Within r2SCAN+rVV10, the band of the symmetric C-H stretch of CH3 bonded to N (4 modes per cell) at the reacting site after the step Ti(NMe2)4 → Ti(NMe2)3* + NMe2* on pristine Ru(0001) (1.0 nm² cell) (remark: the product may have lower forms) is found to have a mean length of the stretching bonds of 1.104 Å and a Cartesian force constant between the bond's two atoms (along the bond) of 26.9 eV/Å².

Within DFT (r2SCAN), an O atom (bonded to 1 In and 2 Ga; 3.59 Å from the defect) at an O vacancy (charge +2; the missing O was bonded to 1 In and 2 Ga; nearest metals Ga at 2.2 Å, Ga at 2.3 Å, In at 2.5 Å, Ga at 2.8 Å and Ga at 3.6 Å) in amorphous In-Ga-O with In:Ga = 1:1 (remark: not checked against measurements; a learned potential made the glass; without the cell's charged background, about 0.2 eV higher per unit of positive charge; with the core hole its sign may differ) is found to have an initial-state O 1s binding-energy shift (relative to its element's mean in the defect-free film) of 0.39 eV and an initial-state O 1s binding-energy shift (relative to the same atom without the defect) of 0.09 eV.

A Rh dopant on a Ga site in gallium monoarsenide (GaAs) (charge +2, atom: Ga with 4 As at 2.44 to 2.52 Å, 4.0 Å from the defect) was studied in r2SCAN ΔSCF (remark: such values missed their lab check, which had only other elements; one k-point can split like atoms by about 0.3 eV), where its core-level Ga 2p binding-energy shift (relative to the perfect crystal) equals 0.34 eV, its initial-state part of the Ga 2p shift (relative to the perfect crystal) equals 0.40 eV and its final-state (screening) part of the Ga 2p shift (relative to the perfect crystal) equals -0.06 eV.

Within DFT (PBEsol), the band of the bend of SH bonded to Hf and Zn (the 2nd highest in wavenumber of 4 such; one mode per cell) at the reacting site after the step S-H* + HfCl4 → S-HfCl3* + HCl on zinc-blende ZnS(110), with one H2S for each top Zn, a third of them split into SH and H (1.2 nm² cell) (remark: not checked against measurements; the product may have lower forms) is found to have an infrared intensity (per cell, field normal to the surface) of 1.6 km/mol.